| Formula | System | Theory | Remark | Result |
|---|---|---|---|---|
| the aqueous cleavage of the Si-O bond of Si(OH)F2-OSiH3 (a cluster model of SiO2) by OH⁻ | 2 further explicit waters, etchant at 1 mol/L, associative path | r2SCAN-D4/SMD//B3LYP-D4 | this method missed its lab check | Gibbs energy of activation at 25 °C taken as the largest increase from the reactants or any preceding minimum 47.5 kJ/mol; log10 of the Eyring rate constant per bond (s⁻¹) at 25 °C and 1 M etchant 4.5 |
| bare AlN(10-10) | band of the C-H stretch of CH3 bonded to N (the 2nd highest in wavenumber of 6 such; 2 modes per cell) at the reacting site after the step Hf(NMe2)4 → Hf(NMe2)3* + NMe2*, 0.9 nm² cell | r2SCAN+rVV10 | the product may have lower forms | harmonic band position averaged over modes with intensities as weights 3140 cm⁻¹; Morse-corrected vibrational frequency 3007 cm⁻¹; harmonic frequency with H replaced by D 2320 cm⁻¹ |